Relaxed structures from a DFT study of the recoil ejection of Cu from the surface of initially bare Cu(111), then modified (added H: 27.3 per nm²)

They can include metastable forms, forms that only their symmetry keeps from distorting, and reference structures, such as a clean host or a free molecule. Many lattices were held, and may come from another functional. Learned potentials proposed many of the starting structures, and made any amorphous part.

A slab (60 Cu and 18 H atoms), relaxed in r2SCAN with the first 24 atoms held:
78
Lattice="8.7209 0 0 -4.3605 7.5525 0 0 0 23.6" pbc="T T F"
Cu 2.907 0 2
Cu 7.267 0 2
Cu 0.727 1.259 2
Cu 5.087 1.259 2
Cu -1.454 2.518 2
Cu 2.907 2.518 2
Cu 0.727 3.776 2
Cu 5.087 3.776 2
Cu -1.454 5.035 2
Cu 2.907 5.035 2
Cu -3.634 6.294 2
Cu 0.727 6.294 2
Cu 1.454 0 4.055
Cu 5.814 0 4.055
Cu -0.727 1.259 4.055
Cu 3.634 1.259 4.055
Cu 1.453 2.518 4.055
Cu 5.814 2.518 4.055
Cu -0.727 3.776 4.055
Cu 3.634 3.776 4.055
Cu -2.907 5.035 4.055
Cu 1.453 5.035 4.055
Cu -0.727 6.294 4.055
Cu 3.634 6.294 4.055
Cu 6.533 1.238 6.142
Cu 2.182 3.761 6.147
Cu 4.353 5.014 6.14
Cu 0.002 7.538 6.149
Cu 2.177 1.248 6.158
Cu -0.001 2.508 6.189
Cu 4.357 2.496 6.152
Cu 6.535 3.764 6.155
Cu -0.004 5.025 6.159
Cu -2.181 6.285 6.188
Cu 2.177 6.273 6.15
Cu 4.355 7.541 6.155
Cu 7.27 0.01 8.262
Cu 5.087 1.249 8.275
Cu 0.721 1.253 8.261
Cu -1.438 2.512 8.259
Cu 2.883 2.513 8.267
Cu 0.704 3.747 8.262
Cu 5.09 3.786 8.261
Cu -1.459 5.029 8.261
Cu 2.907 5.026 8.273
Cu -3.619 6.288 8.259
Cu 0.703 6.289 8.267
Cu -1.477 7.523 8.262
H 3.512 1.233 9.215
H 5.856 2.593 9.211
H 1.331 5.01 9.214
H 3.676 6.369 9.211
H 5.766 0.042 9.272
H 3.585 3.819 9.27
Cu 0.043 2.427 10.413
Cu -2.137 6.203 10.413
Cu 2.24 1.186 10.522
Cu 6.56 3.679 10.52
Cu 0.06 4.963 10.522
Cu 4.38 7.455 10.52
Cu 2.237 3.695 10.737
Cu 4.392 4.937 10.749
Cu 0.057 7.471 10.739
Cu 6.572 1.161 10.751
Cu 4.407 2.423 11.214
Cu 2.227 6.2 11.214
H -0.674 3.665 11.291
H -2.854 7.442 11.291
H -0.616 1.195 11.367
H 1.438 2.383 11.363
H -2.796 4.971 11.367
H -0.742 6.16 11.364
H 3.545 1.08 11.634
H 5.995 2.493 11.637
H 1.365 4.856 11.633
H 3.815 6.269 11.636
H 3.621 3.769 11.73
H 1.441 7.545 11.731
